## monoclinic GaAl3N2SbAs (space group Cm, #8)
AM05 results
remark: doubtful: it includes the strain energy of another functional's geometry
energy of mixing ΔE_mix (reference states: GaAl3N2Sb2 and GaAl3N2As2, both in space group Cmm2): 21.84 meV atom⁻¹